PBEsol gives perovskite-type SrTiO3 co-doped on the Sr sublattice with 1 La and 1 Na per 8 formula units (minimum-energy configuration among those sampled, fully optimized, C2 symmetry, a ≤ b ≤ c in pseudocubic notation) (remark: not checked against measurements; functionals disagree on whether it's polar; omits the quantum motion that keeps real SrTiO3 non-polar; includes local shifts around the defects) a mean polar displacement of Ti along a of 0.046 Å, a mean polar displacement of Ti along b of 0.046 Å and a mean polar displacement of Ti along c of 0.000 Å. LDA predicts that SrTiO3 perovskite (2 La_Sr + 1 Sr vacancy per 4 f.u.) (lowest arrangement found, stress-free, space group Amm2, pseudocubic axes a ≤ b ≤ c) (remark: not checked against measurements; omits the quantum motion that keeps real SrTiO3 non-polar; includes local shifts around the defects) has a mean polar displacement of Ti along a of 0.000 Å, a mean polar displacement of Ti along b of 0.041 Å and a mean polar displacement of Ti along c of 0.000 Å. r2SCAN+rVV10 predicts that rutile TiO2 with 1 Gd for Ti and 1 F for O in 8 formula units (lowest arrangement found, stress-free, space group P1, the ideal rutile cell's axes a ≤ b) (remark: not checked against measurements; undoped rutile TiO2 comes out much too soft; includes local shifts around the defects) has a mean polar displacement of Ti along a of 0.010 Å, a mean polar displacement of Ti along b of 0.008 Å and a mean polar displacement of Ti along c of 0.009 Å. PBEsol predicts that an anatase TiO2 supercell of 12 formula units containing 4 Ta substituted for Ti and 1 Ti vacancy (most stable arrangement identified, P1 cell fully relaxed at 0 GPa, ideal anatase axis convention with a ≤ b) (remark: not checked against measurements; includes local shifts around the defects) has a mean polar displacement of Ti along a of 0.015 Å, a mean polar displacement of Ti along b of 0.008 Å, a mean polar displacement of Ti along c of 0.034 Å and an ionic polarization from formal charges of 1.1 μC/cm². LDA predicts that rutile TiO2 with 1 Ga for Ti and 1 Sb for Ti in 8 formula units (lowest arrangement found, stress-free, space group Imm2, the ideal rutile cell's axes a ≤ b) (remark: not checked against measurements; undoped rutile TiO2 comes out much too soft; includes local shifts around the defects) has a mean polar displacement of Ti along a of 0.000 Å, a mean polar displacement of Ti along b of 0.000 Å, a mean polar displacement of Ti along c of 0.044 Å and an ionic polarization from formal charges of 6.3 μC/cm². r2SCAN+rVV10 gives Ruddlesden-Popper Sr4Ti3O10 with 1 La_Sr + 1 Al_Ti in a supercell of 2 formula units (lowest arrangement found, stress-free, space group C2, the ideal Ruddlesden-Popper cell's axes a ≤ b) (remark: not checked against measurements; includes local shifts around the defects) a mean polar displacement of Ti along a of 0.000 Å, a mean polar displacement of Ti along b of 0.000 Å and a mean polar displacement of Ti along c of 0.004 Å. LDA gives perovskite-type SrTiO3 in which calcium replaces 4 of the strontium atoms in 8 formula units (one quasi-random cell, (001) film clamped to the lattice of SrRuO3, space group Pm, pseudocubic axes a ≤ b) (remark: not checked against measurements; the perovskite cell's tilts and polarity may come from its cation order; for one orientation of the dopants; omits the quantum motion that keeps real SrTiO3 non-polar; includes local shifts around the defects) a mean polar displacement of Ti along a of 0.146 Å, a mean polar displacement of Ti along b of 0.061 Å and a mean polar displacement of Ti along c of 0.000 Å. PBEsol predicts that rutile TiO2 with 2 In for Ti and 1 W for Ti in 8 formula units (lowest arrangement found, stress-free, space group Imm2, the ideal rutile cell's axes a ≤ b) (remark: not checked against measurements; undoped rutile TiO2 comes out much too soft; includes local shifts around the defects) has a mean polar displacement of Ti along a of 0.044 Å, a mean polar displacement of Ti along b of 0.044 Å and a mean polar displacement of Ti along c of 0.000 Å. PBEsol gives perovskite-type SrTiO3 co-doped on the Ti sublattice with 1 Mg and 2 Nb per 4 formula units (minimum-energy configuration among those sampled, fully optimized, P1 symmetry, a ≤ b ≤ c in pseudocubic notation) (remark: not checked against measurements; functionals disagree on how polar it is; omits the quantum motion that keeps real SrTiO3 non-polar; includes local shifts around the defects) a mean polar displacement of Ti along a of 0.025 Å, a mean polar displacement of Ti along b of 0.077 Å and a mean polar displacement of Ti along c of 0.089 Å. PBEsol gives rutile-structured TiO2 with Ti-site Sn substitution (1 in 8 f.u.) ((101) layer lattice-matched to SnO2 by in-plane strain, P1 symmetry, axes labeled as in ideal rutile) (remark: not checked against measurements; for one orientation of the dopants; undoped rutile TiO2 comes out much too soft; includes local shifts around the defects) a mean polar displacement of Ti along a of 0.030 Å, a mean polar displacement of Ti along b of 0.033 Å and a mean polar displacement of Ti along c of 0.009 Å. LDA gives perovskite SrTiO3 with 6 Sr replaced by La and 6 Ti by Al in a supercell of 8 formula units (one quasi-random cell, stress-free, space group Ama2, pseudocubic axes a ≤ b ≤ c) (remark: not checked against measurements; omits the quantum motion that keeps real SrTiO3 non-polar; includes local shifts around the defects) a mean polar displacement of Ti along a of 0.000 Å, a mean polar displacement of Ti along b of 0.029 Å, a mean polar displacement of Ti along c of 0.029 Å and an ionic polarization from formal charges of 0.4 μC/cm². PBEsol predicts that rutile TiO2 with 1 Dy for Ti and 1 Ta for Ti in 8 formula units (lowest arrangement found, stress-free, space group Cm, the ideal rutile cell's axes a ≤ b) (remark: not checked against measurements; undoped rutile TiO2 comes out much too soft; includes local shifts around the defects) has a mean polar displacement of Ti along a of 0.039 Å, a mean polar displacement of Ti along b of 0.039 Å and a mean polar displacement of Ti along c of 0.014 Å. LDA predicts that rutile TiO2 ((111) film strained 50% of the way to the lattice of SnO2, space group Cc, the ideal rutile cell's axes a ≤ b) (remark: not checked against measurements; undoped rutile TiO2 comes out much too soft) has a mean polar displacement of Ti along a of 0.035 Å, a mean polar displacement of Ti along b of 0.035 Å and a mean polar displacement of Ti along c of 0.052 Å. PBEsol gives rutile-structured TiO2 with Ti-site Sn substitution (1 in 8 f.u.) (commensurately strained (110) thin film on MoO2, film space group Cm, ideal rutile frame with b ≥ a) (remark: not checked against measurements; undoped rutile TiO2 comes out much too soft; includes local shifts around the defects) a mean polar displacement of Ti along a of 0.031 Å, a mean polar displacement of Ti along b of 0.031 Å and a mean polar displacement of Ti along c of 0.001 Å. LDA predicts that a rutile TiO2/SiO2 (001) superlattice (Amm2 phase at zero stress, repeating sequence of 3 and 3 cation layers, undistorted rutile axes chosen with a ≤ b) (remark: not checked against measurements; undoped rutile TiO2 comes out much too soft) has a mean polar displacement of Ti along a of 0.113 Å, a mean polar displacement of Ti along b of 0.113 Å and a mean polar displacement of Ti along c of 0.000 Å. LDA gives rutile-structured TiO2 with Ti-site Sn substitution (1 in 8 f.u.) ((110) film coherently strained to IrO2, space group P1, ideal rutile axes with a ≤ b) (remark: not checked against measurements; undoped rutile TiO2 comes out much too soft; includes local shifts around the defects) a mean polar displacement of Ti along a of 0.023 Å, a mean polar displacement of Ti along b of 0.004 Å and a mean polar displacement of Ti along c of 0.075 Å. r2SCAN+rVV10 predicts that perovskite-type SrTiO3 in which calcium replaces 1 of the strontium atoms in 8 formula units (stress-free, space group P1, pseudocubic axes a ≤ b ≤ c) (remark: not checked against measurements; functionals disagree on whether it's polar; omits the quantum motion that keeps real SrTiO3 non-polar; includes local shifts around the defects) has a mean polar displacement of Ti along a of 0.040 Å, a mean polar displacement of Ti along b of 0.042 Å and a mean polar displacement of Ti along c of 0.008 Å. LDA gives RP-phase Sr4Ti3O10 with 4 Ca_Sr per 2 f.u. (lowest arrangement found, stress-free, space group Aea2, the ideal Ruddlesden-Popper cell's axes a ≤ b) (remark: not checked against measurements; the Ruddlesden-Popper cell can't hold tilts that may lower it; includes local shifts around the defects) a mean polar displacement of Ti along a of 0.045 Å, a mean polar displacement of Ti along b of 0.045 Å and a mean polar displacement of Ti along c of 0.000 Å. PBEsol gives perovskite SrTiO3 with 1 Sc for Ti and 1 interstitial H in 8 formula units (lowest arrangement found, stress-free, space group P1, pseudocubic axes a ≤ b ≤ c) (remark: not checked against measurements; its symmetry isn't settled; omits the quantum motion that keeps real SrTiO3 non-polar; includes local shifts around the defects) a mean polar displacement of Ti along a of 0.023 Å, a mean polar displacement of Ti along b of 0.008 Å and a mean polar displacement of Ti along c of 0.089 Å. LDA predicts that perovskite BaTiO3 with 1 V_Ba + 1 V_O per 8 f.u. (minimum-energy configuration among those sampled, fully optimized, Cm symmetry, a ≤ b ≤ c in pseudocubic notation) (remark: not checked against measurements; includes local shifts around the defects) has a mean polar displacement of Ti along a of 0.051 Å, a mean polar displacement of Ti along b of 0.051 Å and a mean polar displacement of Ti along c of 0.100 Å. LDA predicts that perovskite CaTiO3 with 1 Ca replaced by Y and 1 Ti by Al in a supercell of 8 formula units (single SQS, zero stress, space group P1, pseudocubic axes with a ≤ b ≤ c) (remark: not checked against measurements; includes local shifts around the defects) has a mean polar displacement of Ti along a of 0.005 Å, a mean polar displacement of Ti along b of 0.008 Å and a mean polar displacement of Ti along c of 0.014 Å. PBEsol predicts that perovskite SrTiO3 ((110) film clamped to the lattice of SrMoO3, space group P1, pseudocubic axes a ≤ b) (remark: not checked against measurements; omits the quantum motion that keeps real SrTiO3 non-polar) has a mean polar displacement of Ti along a of 0.070 Å, a mean polar displacement of Ti along b of 0.072 Å and a mean polar displacement of Ti along c of 0.094 Å. LDA predicts that perovskite SrTiO3 with 1 Zr for Ti in 4 formula units ((001) film at +1% biaxial strain, space group P1, pseudocubic axes a ≤ b) (remark: not checked against measurements; for one orientation of the dopants; omits the quantum motion that keeps real SrTiO3 non-polar; includes local shifts around the defects) has a mean polar displacement of Ti along a of 0.082 Å, a mean polar displacement of Ti along b of 0.081 Å and a mean polar displacement of Ti along c of 0.061 Å. LDA predicts that perovskite SrTiO3 with 1 La for Sr and 1 Al for Ti in 4 formula units (lowest arrangement found, (001) film clamped to the lattice of LaNiO3, space group P2, pseudocubic axes a ≤ b) (remark: not checked against measurements; for one orientation of the dopants; omits the quantum motion that keeps real SrTiO3 non-polar; includes local shifts around the defects) has a mean polar displacement of Ti along a of 0.000 Å, a mean polar displacement of Ti along b of 0.000 Å, a mean polar displacement of Ti along c of 0.006 Å and an ionic polarization from formal charges of 0.4 μC/cm². LDA predicts that TiO2 in the anatase structure with Ti-site substitution of 3 Si per 8 f.u. (one SQS realization, zero-stress geometry, s.g. P2, axes in the parent anatase setting with a ≤ b) (remark: not checked against measurements; includes local shifts around the defects) has a mean polar displacement of Ti along a of 0.001 Å, a mean polar displacement of Ti along b of 0.001 Å, a mean polar displacement of Ti along c of 0.000 Å and an ionic polarization from formal charges of 0.1 μC/cm². r2SCAN+rVV10 predicts that BaTiO3 (perovskite, 8 f.u.) with Ta-for-Ti substitution (×2) and Ba vacancy (×1) (minimum-energy configuration among those sampled, fully optimized, Cm symmetry, a ≤ b ≤ c in pseudocubic notation) (remark: not checked against measurements; includes local shifts around the defects) has a mean polar displacement of Ti along a of 0.078 Å, a mean polar displacement of Ti along b of 0.078 Å and a mean polar displacement of Ti along c of 0.130 Å. LDA gives perovskite-type CaTiO3 in which tin replaces 2 of the titanium atoms in 8 formula units (single SQS, zero stress, space group P21, pseudocubic axes with a ≤ b ≤ c) (remark: not checked against measurements; includes local shifts around the defects) a mean polar displacement of Ti along a of 0.012 Å, a mean polar displacement of Ti along b of 0.000 Å and a mean polar displacement of Ti along c of 0.000 Å. LDA gives Al-doped rutile TiO2 with 2 Al replacing Ti and 1 O vacancy per 16 formula units (lowest-energy config. found, (110) film strained to match IrO2, s.g. Cm, ideal rutile axes a ≤ b) (remark: not checked against measurements; the rutile cell can't hold a distortion that may lower it; for one orientation of the dopants; undoped rutile TiO2 comes out much too soft; includes local shifts around the defects) a mean polar displacement of Ti along a of 0.044 Å, a mean polar displacement of Ti along b of 0.044 Å and a mean polar displacement of Ti along c of 0.150 Å. r2SCAN+rVV10 gives perovskite SrTiO3 with 1 Sc for Ti and 1 interstitial H in 4 formula units (lowest arrangement found, stress-free, space group P1, pseudocubic axes a ≤ b ≤ c) (remark: not checked against measurements; omits the quantum motion that keeps real SrTiO3 non-polar; includes local shifts around the defects) a mean polar displacement of Ti along a of 0.003 Å, a mean polar displacement of Ti along b of 0.046 Å and a mean polar displacement of Ti along c of 0.100 Å. PBEsol gives Ga-doped rutile TiO2 with 2 Ga replacing Ti and 1 O vacancy per 8 formula units (most stable configuration found, (101)-oriented film pseudomorphic on IrO2, P1 symmetry, axes of the ideal rutile cell) (remark: not checked against measurements; for one orientation of the dopants; undoped rutile TiO2 comes out much too soft; includes local shifts around the defects) a mean polar displacement of Ti along a of 0.046 Å, a mean polar displacement of Ti along b of 0.066 Å, a mean polar displacement of Ti along c of 0.071 Å and an ionic polarization from formal charges of 11.9 μC/cm². LDA predicts that TiO2 in the rutile structure with V on 2 of the Ti sites and N on 2 of the O sites in 8 formula units (lowest-energy configuration found, relaxed to zero stress, space group P1, parent rutile axes with a ≤ b) (remark: not checked against measurements; undoped rutile TiO2 comes out much too soft; includes local shifts around the defects) has a mean polar displacement of Ti along a of 0.002 Å, a mean polar displacement of Ti along b of 0.013 Å and a mean polar displacement of Ti along c of 0.134 Å. r2SCAN+rVV10 predicts that rutile TiO2 with 2 Al for Ti and 1 O vacancy in 16 formula units (lowest arrangement found, (101) film strained 50% of the way to the lattice of SnO2, space group P1, the ideal rutile cell's axes) (remark: not checked against measurements; the rutile cell can't hold a distortion that may lower it; for one orientation of the dopants; undoped rutile TiO2 comes out much too soft; includes local shifts around the defects) has a mean polar displacement of Ti along a of 0.015 Å, a mean polar displacement of Ti along b of 0.022 Å and a mean polar displacement of Ti along c of 0.044 Å.